DFT (PBEsol) predicts that ordered Sc0.6Al0.4N (No. 12) (remark: doubtful) has a me* of 0.32 m₀. hybrid DFT (HSE06) gives nitrogen substituting for carbon (site 4 of 5) in CSi (No. 156) (5% N) (remark: doubtful) a total magnetic moment per cell of 0.500 Bohr magnetons and a largest local magnetic moment (spin contribution) of 0.008 Bohr magnetons. DFT (r2SCAN) gives the (100) surface of NiFe (C2/m) (16.2 Å film) an electronic density of states near the Fermi level (within about 0.2 eV) of 0.796 states/eV per atom, a spin polarisation of the electronic states near the Fermi level of -63.38 % and a largest local magnetic moment (spin contribution) of 3.049 Bohr magnetons. hybrid DFT (HSE06) gives a (001) film of H2Sr (about 14 Å thick, with Br for the outermost H) a calculated direct gap Eg,dir of 4.510 eV. DFT (PBEsol) gives gold substituting for ruthenium in orthorhombic B2Ru (1 in 8) a substitution energy E_sub of 4.29 eV. DFT (PBEsol) predicts that Hf3ZrTi2N6 (C2/m) has an enthalpy of formation of -1.94 eV atom⁻¹. DFT (PBE) gives a sheet of Al4Ga2S3Se3 an ionisation energy of 5.96 eV. DFT (PBEsol) gives zinc substituting for gallium (site 2 of 4) in ordered In0.2Ga0.8Sb (No. 8) (1 in 12) a unit cell dimension a of 14.52 Å, a b lattice parameter of 4.350 Å, a lattice parameter c of 10.71 Å, a mean dopant-site bond length (CN = 4) of 2.605 Å and a volume change per atom of -0.708 %. PET-MAD-S 1.6 (machine-learned potential) predicts that SbGaSe2Te (R3m) (remark: doubtful: it includes the strain energy of another functional's geometry) has an enthalpy of formation of -0.32 eV atom⁻¹. DFT (LDA) predicts that GeSiW (No. 59) has an electronic density of states near the Fermi level (within about 0.4 eV) of 0.220 states/eV per atom. DFT (PBEsol) predicts that the (010) surface of Al6As2PSb3 (Cm) (18.7 Å film) has an ionisation energy of 4.83 eV. HSEsol predicts that a sheet of Bi4Sb2Te9 has a calculated VBM–CBM gap of 1.15 eV.